SrSiO₃ in R3̄c, #167 by DFT-r2SCAN -> principal component of the electric field gradient at the silicon site -4.58 ×10²¹ V/m², asymmetry parameter η of the Si EFG tensor 0.79
K₄CaUSi₄O₁₄ in P4̄n2, #118 by DFT-r2SCAN -> principal component of the electric field gradient at the calcium site 2.11 ×10²¹ V/m², asymmetry parameter η of the Ca EFG tensor 0.00, abs(C_Q) for Ca 2.08 MHz, frequency of the uppermost Ca NQR line 0.446 MHz, principal component of the electric field gradient at the uranium site 81.4 ×10²¹ V/m², asymmetry parameter η of the U EFG tensor 0.00
Na2CdUSe4 in P2/m by r²SCAN+rVV10 -> principal component of the electric field gradient at the cadmium site 3.27 ×10²¹ V/m², asymmetry parameter η of the Cd EFG tensor 0.43
Cu2MgTiSe4 in I-42m by DFT-r2SCAN -> principal component of the electric field gradient at the selenium site 3.00 ×10²¹ V/m², asymmetry parameter η of the Se EFG tensor 0.98